compound & case & method & remark & Arrhenius activation energy of desorption of the gaseous product (250 °C) [eV] & log10 of the rate constant of desorption of the gaseous product in s⁻¹ (250 °C) \\
\hline
amorphous HfO2 with 6.7 OH per nm² & reaction [C6H5S]* + HfCl4 → Cl* + [C6H5S]HfCl3 at a full inhibitor layer of benzenethiol (bound by PhSH + OH* → C6H5S* + H2O; 4.2 per nm²), less one molecule per cell,, 1.19 nm² cell, gas at 10 Pa & transition-state theory on rev-vdW-DF2//r²SCAN+rVV10 & not checked against measurements; in the adsorbed product the ligand only bridges to the surface; one patch of a glass that a learned potential made; with estimated vibrations & 0.78 & 12.5 \\
amorphous SiO₂ surface with an OH density of 4.1 nm⁻² & reaction O-H* + InCp → O-In* + CpH (InCp = (cyclopentadienyl)indium), lateral cell area 1.45 nm², under 10 Pa of gas & transition-state theory on ωB97M-V//r²SCAN+rVV10 & not checked against measurements; one patch of a glass that a learned potential made; the slab has a lower form & 0.50 & 11.0 \\